Calculated properties

| Compound | Case | Theory | Remark | ΔE_seg with respect to the film centre (negative favours segregation) [eV per Gd] |
|---|---|---|---|---|
| free-standing (001) slab of antipolar orthorhombic (Pbca) Hf0.5Zr0.5O2 with 6 cation layers | hkl referred to a 10.0×5.2×5.1 Å cell, Hf/Zr alternating planes, clean surfaces, 2 Gd substituting Hf and 1 O vacancy per 53 Å², dopants in cation layer 2 | one-shot HSE06 on r²SCAN+rVV10 orbitals and geometries | the same calculation in r2SCAN+rVV10 missed its lab check; includes a lasting rearrangement of the host; the doped film is only metastable with the dopants in the middle; includes a rearrangement of a face with the dopants in the middle | -0.607 |